Compound	Symmetry	Method	Result
Gd$_{2}$BrCl$_{3}$	No. 164	r2SCAN+rVV10	total magnetic moment per atom 2.67 μB/atom
C$_{4}$H$_{2}$S$_{4}$	No. 1	rev-vdW-DF2	density ρ 1.95 g cm⁻³; energy relative to competing phases 260 meV atom⁻¹